Calculated properties

formula, space group, system, method, relative change in the (0001) interplanar spacing [%]
ZnO, P3m1, +1.2% biaxial strain in the (0001) plane, HSE06 hybrid DFT, -1.003